* Mn$_{3}$Ga (space group Pm-3n, cubic): WC (remark: not the ground state) spin polarisation near the Fermi level 34.07 %, largest spin moment on one atom 0.432 μB; vs expt.: Mn3Ga (D0_22, I4/mmm): ordered moment = 3.29 μB (for Mn, 2b site, total magnitude, tilted 21 deg from c-axis, neutron diffraction)
* GaN (space group P-6m2): DFT-LDA elastic constant C33 37.63 GPa, elastic constant C44 19.02 GPa, Poisson's ratio (Hill average) 0.300; vs expt.: GaN (P63mc): Poisson's ratio = 0.18 (single crystal, 298 K)
* zirconium disulphide (ZrS$_{2}$) (space group P-3m1, trigonal): HSEsol calculated smallest direct gap 2.211 eV
* Hf$_{3}$CN$_{2}$ (space group C2/m, monoclinic), C2/m-ordered, unlike-pair fraction 50%: rSCAN density of states within about 0.4 eV of the Fermi level 0.243 states/eV per atom
* Ga$_{5}$AlP$_{3}$As$_{3}$ (space group Pm, monoclinic), under biaxial strain of +3.6% in the (010) plane, other dimensions fixed: GLLB-SC calculated smallest direct gap 0.872 eV
* YTlBr$_{4}$ (space group Cmmm, orthorhombic), uniaxial strain ∥ [001]: +2.25%: DFT (PBEsol) longest distance from Br to its first shell of neighbours 2.840 Å, mean transverse strain -0.732 %
* Ge$_{2}$In$_{2}$O$_{5}$ (space group P-3m1, trigonal): DFT-LDA calculated band gap 0.27 eV
* Si5C3 (space group R3m), at 2 GPa: DFT (PBEsol) volume 11.3 Å³ per atom
* Hf$_{2}$ZrS$_{6}$ (space group P-3m1, trigonal), uniaxial strain ∥ [1-100]: -0.75%: PBE+D3(BJ) volume 21.6 Å³ per atom
* MnFeSSe, nanosheet, uniaxial strain ε$_{yy}$ = +2.4%, y in-plane and ⊥ shortest lattice vector: DFT (PBEsol) (remark: doubtful) lattice constant a 3.625 Å, lattice constant b 3.732 Å, mean distance to the nearest neighbour 2.246 Å, height between the outermost atoms 2.695 Å, shortest distance from S to its first shell of neighbours 2.209 Å, longest distance from S to its first shell of neighbours 2.213 Å
* Ce$_{2}$Ru$_{3}$Pt$_{3}$B$_{4}$ (space group P6/mmm, hexagonal): DFT (PBEsol) volume 13.4 Å³ per atom
* ordered W$_{0.25}$Mo$_{0.75}$Te$_{2}$ (space group Imm2, orthorhombic), +2.4% strain along the [010] axis, no transverse cell relaxation: rev-vdW-DF2 energy relative to the unstrained cell 1.652 meV/atom, uniaxial stress, positive in tension 0.902 GPa
* In$_{5}$AlP$_{4}$As$_{2}$ (space group Cm, monoclinic), constrained to the Ga$_{5}$AlP$_{4}$As$_{2}$ lattice: HSE06@PBE calculated smallest direct gap 2.211 eV
* ordered Mg$_{0.5}$Zn$_{0.5}$Te (space group P-4m2, tetragonal), biaxially strained by +3% in the (001) plane: DFT (PBEsol) (remark: without LO-TO splitting) highest zone-center phonon 260 cm⁻¹
* Li$_{3}$Fe$_{3}$TeO$_{8}$ (space group R-3m, rhombohedral), uniaxial strain ∥ [0001]: +1.6%: DFT (PBEsol) volume 10.4 Å³ per atom
* TlLiI$_{2}$ (space group P4/mmm, tetragonal): RPBE calculated smallest direct gap 2.302 eV